When Sc₆HfIn (P4/mmm, tetragonal) is calculated with r2SCAN, the Sc 3d PDOS per atom integrated over occupied states is 1.8, the normalized first moment of the occupied Sc 3d projected density of states about EF is -1.00 eV, the Hf 5d PDOS per atom integrated over occupied states is 3.3, the normalized first moment of the occupied Hf 5d projected density of states about EF is -0.88 eV, the In 5s PDOS per atom integrated over occupied states is 1.3 and the normalized first moment of the occupied In 5s projected density of states about EF is -5.81 eV.